ScTi₃In₃ [P6₃/m]
functional: MACE-MPA-0 (machine-learned potential)
softest optical mode frequency at q = 0 (negative if unstable): 72.06 1/cm

MgIrZn [I4mm]
functional: DFT (PBEsol)
softest optical mode frequency at q = 0 (negative if unstable): 164.5 1/cm